Crystal, Symmetry, experiment, Functional, Remark, Formation enthalpy [eV per atom]
PtCdSeTe, "P4/mmm, no. 123", -, DFT-PBEsol, -, -0.16
HfTi2N2O, "I4mm, no. 107", -, DFT-PBEsol, -, -2.07
In2GaAs3, I-4m2, -, DFT (LDA), -, -0.22
Sn4ZrSe10, "P-3m1, no. 164", -, MACE-MPA-0+D3(BJ) (machine-learned potential), -, -0.60
tetragonal perovskite SrRuO3, "I4/mcm, no. 140", -, MACE-MPA-0 (machine-learned potential), -, -1.92
ScInO3, "R3c, no. 161", -, DFT-r2SCAN, -, -2.84
ordered W0.5Mo0.5Te2, "P-6m2, no. 187", -, DFT-r2SCAN, doubtful: it includes the strain energy of another functional's geometry, -0.21
Nd4Fe3B6, "R-3m, no. 166", -, DFT-PBE, -, -0.29
Ta2VN3, "P-6m2, no. 187", -, PET-MAD-S 1.6 (machine-learned potential), -, -1.34
ZrSn3S7Te, "R3m, no. 160", -, DFT-PBE, -, -0.56
InSe, I4/mcm, "InSe (phase not stated): formation enthalpy = -118 kJ/mol (powder, 298.15 K, uncertainty 13 kJ/mol, auxiliary data not documented, oxygen combustion calorimetry)", DFT-r2SCAN, -, -0.56
ordered TiS0.5Se1.5, "P3m1, no. 156", -, PET-OMat-S (machine-learned potential), doubtful: it includes the strain energy of another functional's geometry, -1.01